* hydroxylated wurtzite ZnO(0001), with 5.6 bridging OH per nm², reaction O-H* + Zn(iPr)2 → O-Zn(iPr)* + C3H8 (first ligand exchange), 1.08 nm² cell: r²SCAN+rVV10 (remark: the polar slab has an unscreened field) d_Zn-O (new bond, final state) 1.90 Å